zinc-blende boron nitride, B-on-N antisite, charge 0, spin 1, about Cs symmetry, nucleus: B with 4 B at 1.59 to 1.74 Å, part of the defect and with the most spin by DD-PBE0 on HSE06 geometries (remark: the ground state is unsure) → isotropic ¹¹B hyperfine coupling a -7.03 MHz, axial ¹¹B hyperfine coupling b (A∥ = a + 2b) -17.4 MHz, quadrupole coupling eQVzz/h of ¹¹B -3.77 MHz, net spin on the atom (in its Voronoi cell) 0.722 electrons